First-principles data

* Sr6Au5P (Immm): r²SCAN Fermi-level DOS including spin-orbit effects 0.45 per eV per atom
* LiAgNpCl6 (P-31c): r²SCAN+U occupied Cl 3p band center relative to the valence band maximum -2.26 eV
* Co2P3O10 (P-1): r²SCAN+U shifted to the HSE06 gap theoretical excess of the optical onset over the energy gap 0.02 eV, direct absorption edge (α = 10 μm⁻¹) 1.43 eV, direct absorption coefficient at 589 nm 22 per μm, limiting efficiency of a 0.5-micrometre-thick solar cell based on the direct absorption spectrum 22.2 %
* Na3TeF (Pm-3m): r²SCAN B/G 1.40, speed of sound (longitudinal) 4.28 km s⁻¹, S-wave velocity VS 2.59 km s⁻¹, mean acoustic wave velocity 2.86 km s⁻¹, Debye temperature θD 312 K, κ_min 0.71 W/m-K
* CaSb4O4(SO4)2(OH)2·2H2O (C2/c): r²SCAN+rVV10 theoretical lowest direct bandgap including spin-orbit interaction 4.11 eV
* CsCmGeS4 (P212121): r²SCAN+rVV10 number of electrons in occupied 5p states per Cs atom 6.0, occupied Cs 5p band center relative to the valence band maximum -7.43 eV, Cm 6d orbital occupancy per atom 1.8, Cm 5f orbital occupancy per atom 7.1, occupied Cm 5f band center relative to the VBM -2.13 eV, number of electrons in occupied 4s states per Ge atom 1.1
* La2Cu3Ge (Fmmm): r²SCAN principal EFG component Vzz at the Ge site -1.94 ×10²¹ V/m², ηQ(Ge) 0.18, Ge NQCC (absolute value) 9.18 MHz, highest nuclear quadrupole resonance frequency of germanium 1.53 MHz
* Mg3NbPt12 (P4/mmm): r²SCAN volume-normalized absorption cross section of a small nanosphere in water (400–700 nm) 11 μm²/μm³, volume-normalized absorption cross section of a small nanosphere in water (700–1350 nm) 3.4 μm²/μm³
* HfNiAuAl (P-3m1): r²SCAN shear modulus of elasticity 74.4 GPa, Young's modulus 193 GPa, Poisson's coefficient ν 0.30, theoretical density 11.8 g/cm³, bulk modulus 160 GPa, universal anisotropy index A^U 0.38
* V3(P2O7)2 (P-1): r²SCAN+U+rVV10 atomic volume 11.2 Å³/atom
* CsLiPuBr5 (C2/c): r²SCAN+U atomic volume 39.1 Å³/atom
* Ti4InC2 (R-3m): r²SCAN mean ε2 over 800–2500 nm (interband only, no Drude term) 28